| compound | symmetry | system | functional | remark | result |
|---|---|---|---|---|---|
| LuAgSi | No. 189 | at the r2SCAN equilibrium geometry | PBEsol + Boltzmann transport with a constant mean free path | not checked against measurements | transverse orbital magnetoresistance Δρ/ρ (averaged over three axes, with field times mean free path at 100 T nm) 2.0 %; transverse orbital magnetoresistance Δρ/ρ (averaged over three axes, with field times mean free path at 1000 T nm) 78 %; longitudinal orbital magnetoresistance Δρ/ρ (averaged over three axes, with field times mean free path at 100 T nm) 0.56 %; longitudinal orbital magnetoresistance Δρ/ρ (averaged over three axes, with field times mean free path at 1000 T nm) 13 % |
| the reaction HCO* → CO* + H* on Mo/N-terminated β-Mo2N(001) | - | - | rev-vdW-DF2 | this method missed its lab check | activation barrier from the adsorbed reactant 0.35 eV |
| zinc blende ZnO doped with 41.7% Cd on the cation sites | - | zero stress, one Zn₂₈Cd₂₀O₄₈ special quasirandom structure (SQS) | r²SCAN+rVV10 | - | volume per cation site 26.65 Å³ |
| gaseous ScHEt2 | - | name: diethylhydridoscandium | ωB97M-V without VV10//ωB97X-D3(BJ) | not checked against measurements | mean static electronic polarizability 13.8 Å³ |
| Al-terminated (110) facet of γ-phase TiAl with adsorbed C atoms | - | cell cross-section 1.37 nm^2 | r²SCAN+rVV10//rev-vdW-DF2 | not checked against measurements; a forced packing, past saturation; the slab's lower magnetic state isn't used | mean formation energy per adsorbate (12.4 per nm², against CH4(g) and H2(g)) 2.18 eV |
| the gas-phase dissociative electron attachment e⁻ + AlH(OtBu) → AlH⁻ + OtBu | - | - | r²SCAN-D4//ωB97X-D3(BJ) | not checked against measurements | thermochemical threshold energy at 0 K 3.24 eV |
| m-HfO₂ | - | substitutional Ru on the Hf site, charge +2, spin 1, about C1 symmetry, nucleus: O with 1 Ru at 2.03 Å and 3 Hf at 2.22 to 2.35 Å, 2.03 Å from the atom with the most spin | r²SCAN on HSE06 geometries | - | quadrupole coupling eQVzz/h of ¹⁷O -5.71 MHz; net spin on the atom (in its Voronoi cell) 0.087 electrons |
| Al₈Mo₃ | No. 12 | off-center N_Mo, Mo (2a) site, unit cell with β = 101° | RPBE | not checked against measurements; a host atom left its site as it relaxed | formation energy relative to that of N's most stable site (extreme Al-rich limit, where a native defect costs no energy) 0.00 eV; formation energy relative to that of N's most stable site (extreme Mo-rich limit, where a native defect costs no energy) 2.30 eV; formation energy relative to that of N's most stable site (chemical potentials midway between their two extremes) 1.11 eV |
| amorphous SiO2 with 4.1 OH per nm² | - | (cyclopentadienyl)tris(dimethylamido)hafnium adsorbed on a full inhibitor layer of 2,2,6,6-tetramethyl-3,5-heptanedione (enol) (bound by Hthd + OH* → C11H19O2* + H2O; 1.4 per nm²), 1.45 nm² cell, gas at 10 Pa | transition-state theory on optB88-vdW//r²SCAN+rVV10 | not checked against measurements; one patch of a glass that a learned potential made; the reference layer relaxed to a lower form; the slab has a lower form; with estimated vibrations | log10 of the equilibrium fractional coverage by the intact molecule, ignoring reactions (250 °C) -4.4 |
| nickel diffusion in bulk face-centered cubic silver | - | - | r2SCAN meta-GGA | this method missed its lab check | migration barrier of the pair of substitutional Ni and a vacancy on Ag sites 0.82 eV; migration barrier of the Ni interstitial or interstitialcy 0.49 eV |
| Sn-doped antipolar o-HfO₂ (Pbca) with Sn on 6.25% of cation sites and 1.56% of O sites vacant without charge compensation | - | zero stress, one Hf₃₀Sn₂O₆₃ special quasirandom structure (SQS) | HSE06 on r²SCAN+rVV10 geometries | not checked against measurements | highest filled level relative to the polar Pca21 phase's (aligned at the anions) 0.05 eV; lowest empty level relative to the polar Pca21 phase's (aligned at the anions) -0.05 eV |
| gaseous Ge(CH2SiMe3)Cl3 | - | name: trichloro(trimethylsilylmethyl)germane | PBE0-D3(BJ)//ωB97X-D3(BJ) | not checked against measurements | vertical ionization energy 10.10 eV; adiabatic ionization energy 9.41 eV; adiabatic electron affinity 1.31 eV; anion vertical detachment energy 3.15 eV |
| gas-phase dissociation Si(OMe)3(O2CH)⁻ → Si(OMe)3 + O2CH⁻ | - | - | ωB97M-V//ωB97X-D3(BJ) | not checked against measurements; the ion is at best metastable | dissociation energy at 0 K 1.75 eV |
| freestanding HfO₂ membrane with (001) faces and 6 cation layers, derived from the polar oIII polymorph (Pca2_1) | - | P along [001], 1×2 supercell, 2 each of OH⁻ on the (+) polar surface and H⁺ on the (−) polar surface, Hf-site doping with 2 Al plus 1 O vacancy per 52 Å² supercell, Al in cation layer 1 counted from the (+) surface | r²SCAN+rVV10 | not checked against measurements; includes a lasting rearrangement of the host; sensitive to the arrangement of H | change on doping in the vacuum-level step (polarization's positive face minus polarization's negative face) -0.96 eV |
| antipolar orthorhombic (Pbca) Hf0.5Zr0.5O2 with Mg on 3.12% of the cation sites and compensating vacancies on 1.56% of the O sites | - | clamped to the polar phase's (111) plane at +1% biaxial strain, in its own lowest orientation, one quasi-random Zr16Hf15MgO63 cell | GGA-PBEsol | not checked against measurements | shortest edge of the pseudocubic cell 5.040 Å; middle edge of the pseudocubic cell 5.085 Å; longest edge of the pseudocubic cell 5.260 Å |
| Cl at the Σ7 (0001) twist grain boundary in hcp Ru | - | substituting for Ru 0.7 Å from the boundary plane, one solute atom per 1.33 nm² | r2SCAN meta-GGA | this method missed its lab check | segregation energy from a substitutional site in bulk Ru (negative if bound) -0.46 eV |
| β-Si₃N₄ | - | defect pair of substitutional P on the Si site and substitutional C on the Si site, defect charge -3, C1 point symmetry | RPBE at r²SCAN's lattice | the defect has a further local mode, which wasn't calculated; further local modes may be missing | bond length P-N (the shortest at the defect) 1.540 Å; mean distance from C to 2 N neighbours (for the defect's C) 1.515 Å |
| amorphous SiOCN with 11% H (modelled as Si40O40N18C10H14) | - | one Ne atom, at one cell's bottleneck, in a ring of 7 Si, 2 N and 5 O atoms, centred 1.73 Å from the nearest atom of the undisturbed glass, closest contact Ne to O 2.31 Å | transition-state theory on r²SCAN+rVV10 | not checked against measurements; the glass is a bond-switching model; uncertain by an order of magnitude or more; a real film may be far more permeable | log10 of the permeability in mol/(m s Pa) (that cell's, dilute gas, 25 °C) -31.3; log10 of the permeability in mol/(m s Pa) (that cell's, dilute gas, 200 °C) -24.9; log10 of the permeability in mol/(m s Pa) (that cell's, dilute gas, 400 °C) -21.7 |
| gas-phase dissociation GaBr3(NCMe) → GaBr2(NCMe) + Br | - | NCMe: acetonitrile | PBE0-D3(BJ)//ωB97X-D3(BJ) | not checked against measurements | bond dissociation energy at 0 K 3.73 eV |
| Ru in place of one Si atom 5.1 Å below the Si-terminated PtSi(011) surface | - | axes b < a < c, Ru relaxes off the site | rev-vdW-DF2 | this method missed its lab check on pure metals | substitution energy (Ru taken from solid Ru, Si returned to solid Si) 2.73 eV |
| Pd₂Si | No. 189 | bound N–vacancy pair, with the vacancy on the Pd site,, energetically most favorable Pd site, N adjacent to 2 Si | RPBE on rescaled r²SCAN geometries | not checked against measurements | binding energy of interstitial N to the vacancy (positive if they attract, without zero-point energy) 0.51 eV; binding energy of interstitial N to the vacancy (positive if they attract, with zero-point energy from r2SCAN) 0.49 eV |
| amorphous InGaZnO_x (In/Ga/Zn molar ratio 5/1/3) | - | Zn atom (bonded to 5 O; 3.52 Å from the defect) at an O vacancy (charge +2; the missing O was bonded to 3 In; nearest metals In at 2.1 Å, In at 2.4 Å, In at 2.5 Å, Ga at 3.1 Å and Zn at 3.5 Å) | LAK on r²SCAN geometries | such values missed their lab check; a learned potential made the glass | quadrupole coupling C_Q of ⁶⁷Zn 20.4 MHz |
| the reaction SiH3Cl* → SiH3* + Cl* on Ru/Si-terminated CsCl-type RuSi(110) | - | - | harmonic transition-state theory on r²SCAN+rVV10//rev-vdW-DF2 | the same calculation in rev-vdW-DF2 missed its lab check on barriers; the saddle has no imaginary mode on a rigid slab; it probably has a faster way to split | log10 of the forward rate constant in s⁻¹ (200 °C) 3.9; log10 of the forward rate constant in s⁻¹ (300 °C) 5.5; log10 of the forward rate constant in s⁻¹ (400 °C) 6.6; log10 of the backward rate constant in s⁻¹ (300 °C, per site at unit coverages) 8.9; log10 of the reaction probability per collision from the gas (300 °C) 0.0 |
| otherwise H-covered Si(001)-2×1 | - | reaction C2H5* → H* + C2H4(g) (β-hydride elimination; the group's β H atom goes to the Si atom that bore the alkyl) at the two atoms of one dimer (Si-C2H5 and Si-H), 2.36 nm² cell | rev-vdW-DF2//r²SCAN+rVV10 | not checked against measurements | activation barrier 3.33 eV; reverse barrier (from the adsorbed products) 1.94 eV |
| gas-phase dissociative ionization e⁻ + AsH2Me → AsH2⁺ + CH3 + 2 e⁻ | - | - | r²SCAN-D4//ωB97X-D3(BJ) | not checked against measurements | thermochemical threshold energy at 0 K 12.11 eV |
| bare Mo(110) | - | inhibitor layer of diethyl disulfide (bound by Et2S2 → 2 C2H5S*), 1.54 nm² cell | optB88-vdW//r²SCAN+rVV10 | r2SCAN+rVV10 missed its lab check on layers' densities and losses | saturation coverage (until sites run out or further molecules gain over 2.1 eV less than the first) 2.6 molecules per nm² |
| amorphous InGaZnO_x (In/Ga/Zn molar ratio 1/1/2) | - | O atom (bonded to 1 In, 1 Ga and 1 Zn at 1.86 to 2.13 Å), quenched structure 5, no defects | LAK on r²SCAN geometries | such values missed their lab check; a learned potential made the glass | quadrupole coupling C_Q of ¹⁷O 4.11 MHz |
| gas-phase reaction As(OMe)3 + NH3 → As(NH2)(OMe)2 + MeOH | - | - | ωB97M-V//PBE0-D3(BJ) | not checked against measurements; the barrier from the reactants' complex may be much higher | activation enthalpy at 298 K (one step, from separated reactants) 129.0 kJ/mol; Gibbs energy of activation at 298 K and 1 bar (one step, from separated reactants) 179 kJ/mol; Gibbs energy of activation at 500 K and 1 bar (one step, from separated reactants) 212 kJ/mol; Gibbs energy of activation at 700 K and 1 bar (one step, from separated reactants) 243 kJ/mol |
| In₂O₃ in the amorphous phase | - | H atom (of a hydroxyl; nearest O at 0.995 and 1.71 Å; its O has In at 2.20 Å (which has 5 O), In at 2.21 Å (5 O), In at 2.62 Å (6 O)) at interstitial H (charge +1; as a hydroxyl; nearest metals In at 2.6 Å, In at 2.7 Å, In at 2.8 Å, In at 2.9 Å and In at 3.1 Å) | LAK on r²SCAN geometries | such values missed their lab check, which had only other elements; a learned potential made the glass | quadrupole coupling C_Q of ²H 0.205 MHz; field-gradient asymmetry η 0.07 |
| anatase TiO2 with 1 Zr for Ti in 8 formula units | - | (101) film at -2% biaxial strain, space group Cm | DFT-LDA | not checked against measurements | calculated band gap 2.21 eV |
| cubic Y₂O₃ | - | O self-interstitial, q = 0 | r2SCAN meta-GGA | such values missed their lab check | initial-state O 1s binding-energy shift from the perfect crystal (one atom 3.1 Å from the defect's centre) -0.03 eV; initial-state O 1s binding-energy shift from the perfect crystal (one atom 3.3 Å from the defect's centre) 0.02 eV; initial-state O 1s binding-energy shift from the perfect crystal (one atom 3.4 Å from the defect's centre, the lower in value of 2 sorts there) -0.02 eV; initial-state O 1s binding-energy shift from the perfect crystal (one atom 3.4 Å from the defect's centre, the higher in value of 2 sorts there) 0.14 eV; initial-state O 1s binding-energy shift from the perfect crystal (one atom 4.3 Å from the defect's centre) 0.15 eV |
| LaAlO₃ glass | - | reaction La-O + H2O → La-OH + H-O of one molecule with one La-O bond, for one 2.48 Å bond chosen as representative, with 8 O around the La under attack and 4 La around the leaving O, at 94°, 98° and 147° to the bond | transition-state theory on r²SCAN+rVV10 | not checked against measurements; a learned potential made the glass; other bonds change too; may be several orders of magnitude too high; the search is unsure in glasses with a metal; the attacked bond doesn't fully break; no tunnelling or back reaction | log10 of the rate constant in s⁻¹ (once the molecule is beside the bond, 25 °C) 11.1; log10 of the rate per bond in s⁻¹ (in equilibrium with the gas at 1 bar, 25 °C) 5.8 |